DFT results

r2SCAN meta-GGA run on polar orthorhombic (Pca21) ZrO2 with Ba on 3.12% of the cation sites and compensating vacancies on 1.56% of the O sites, (111) film at +3% biaxial strain, one quasi-random Zr31BaO63 cell, single domain, axis 1 the long one and 3 along the polarization as counted from fluorite (remark: not checked against measurements) finished: d33,f (clamped film, out-of-plane) = 0.15 pm/V
r2SCAN+rVV10 run on wurtzite-type ZnO, (0001) film at +2% biaxial strain, single domain (remark: not checked against measurements; may be wrong, to judge by measurements) finished: d33,f (clamped film, out-of-plane) = 9.01 pm/V
DFT (PBEsol) run on polar orthorhombic (Pca21) ZrO2 with Sr on 3.12% of the cation sites and compensating vacancies on 1.56% of the O sites, (111) film at -1% biaxial strain, one quasi-random Zr31SrO63 cell, single domain, axis 1 the long one and 3 along the polarization as counted from fluorite (remark: not checked against measurements) finished: d33,f (clamped film, out-of-plane) = -3.59 pm/V
r2SCAN meta-GGA run on polar orthorhombic (Pca21) Hf0.5Zr0.5O2 with Ge on 6.25% of the cation sites, stress-free, one quasi-random Hf15Zr15Ge2O64 cell, single domain, axis 1 the long one and 3 along the polarization as counted from fluorite (remark: not checked against measurements) finished: effective thin-film piezoelectric constant d33,f, clamped in plane, along c = -4.55 pm/V
DFT (PBEsol) run on titanium-doped ZrO2 in the polar Pca2_1 phase, Ti on 6.25% of cation sites, (001) film at -3% biaxial strain, one quasi-random Zr30Ti2O64 cell, single domain, axis 1 the long one and 3 along the polarization as counted from fluorite (remark: not checked against measurements; functionals disagree widely) finished: d33,f (clamped film, out-of-plane) = -1.09 pm/V
DFT-LDA run on Pca2₁ HfO2 with La on 6.25% and Nb on 6.25% of the cation sites, (001) film at +2% biaxial strain, one quasi-random Hf28La2Nb2O64 cell, single domain, axis 1 the long one and 3 along the polarization as counted from fluorite (remark: not checked against measurements) finished: d33,f (clamped film, out-of-plane) = -6.67 pm/V
DFT-LDA run on polar orthorhombic (Pca21) Hf0.5Zr0.5O2 with Sr on 3.12% of the cation sites and compensating vacancies on 1.56% of the O sites, (001) film at +2% biaxial strain, one quasi-random Zr16Hf15SrO63 cell, single domain, axis 1 the long one and 3 along the polarization as counted from fluorite (remark: not checked against measurements) finished: d33,f (clamped film, out-of-plane) = -6.23 pm/V
DFT (PBEsol) run on oxygen-deficient ferroelectric o-phase HfO2 (Pca2_1), uncompensated, O-site vacancy fraction 3.12%, (001) film at 0% biaxial strain, Hf32O62 cell, single domain, axis 1 the long one and 3 along the polarization as counted from fluorite (remark: not checked against measurements) finished: d33,f (clamped film, out-of-plane) = -4.44 pm/V
DFT (PBEsol) run on scandium-doped wurtzite GaN (16.7% of cation sites), (0001) film at 0% biaxial strain, one quasi-random Ga40Sc8N48 cell, single domain (remark: the same calculation in r2SCAN+rVV10 missed its lab check) finished: d33,f (clamped film, out-of-plane) = 3.94 pm/V
DFT (PBEsol) run on polar orthorhombic (Pca21) Hf0.5Zr0.5O2 with Dy on 18.8% of the cation sites and compensating vacancies on 4.69% of the O sites, stress-free, one quasi-random Hf13Zr13Dy6O61 cell, single domain, axis 1 the long one and 3 along the polarization as counted from fluorite (remark: not checked against measurements; the polar phase is strongly distorted; a more distorted form of the stress-free polar phase is lower; functionals disagree widely) finished: effective thin-film piezoelectric constant d33,f, clamped in plane, along c = -0.72 pm/V
r2SCAN meta-GGA run on polar orthorhombic (Pca21) Hf0.5Zr0.5O2 with La on 6.25% of the cation sites and compensating vacancies on 1.56% of the O sites, (001) film at -1% biaxial strain, one quasi-random Hf15Zr15La2O63 cell, single domain, axis 1 the long one and 3 along the polarization as counted from fluorite (remark: not checked against measurements) finished: d33,f (clamped film, out-of-plane) = -2.96 pm/V
r2SCAN+rVV10 run on polar orthorhombic (Pca21) Hf0.5Zr0.5O2 with Y on 6.25% of the cation sites and compensating vacancies on 1.56% of the O sites, (001) film at -1% biaxial strain, one quasi-random Hf15Zr15Y2O63 cell, single domain, axis 1 the long one and 3 along the polarization as counted from fluorite (remark: not checked against measurements) finished: d33,f (clamped film, out-of-plane) = -2.98 pm/V
DFT (PBEsol) run on polar orthorhombic (Pca21) Hf0.5Zr0.5O2 with Ba on 3.12% of the cation sites and compensating vacancies on 1.56% of the O sites, (111) film at +2% biaxial strain, one quasi-random Zr16Hf15BaO63 cell, single domain, axis 1 the long one and 3 along the polarization as counted from fluorite (remark: not checked against measurements) finished: d33,f (clamped film, out-of-plane) = -1.53 pm/V
r2SCAN+rVV10 run on oxygen-deficient ferroelectric o-phase HfO2 (Pca2_1), uncompensated, O-site vacancy fraction 1.56%, (111) film at 0% biaxial strain, Hf32O63 cell, single domain, axis 1 the long one and 3 along the polarization as counted from fluorite (remark: not checked against measurements) finished: d33,f (clamped film, out-of-plane) = -1.64 pm/V
DFT-LDA run on wurtzite GaN with In on 33.3% of the cation sites, (0001) film at -1% biaxial strain, one quasi-random Ga32In16N48 cell, single domain (remark: the same calculation in r2SCAN+rVV10 missed its lab check) finished: d33,f (clamped film, out-of-plane) = 2.41 pm/V
r2SCAN meta-GGA run on polar orthorhombic (Pca21) HfO2 with Y on 6.25% of the cation sites and compensating vacancies on 1.56% of the O sites, (111) film at +2% biaxial strain, one quasi-random Hf30Y2O63 cell, single domain, axis 1 the long one and 3 along the polarization as counted from fluorite (remark: not checked against measurements) finished: d33,f (clamped film, out-of-plane) = -0.29 pm/V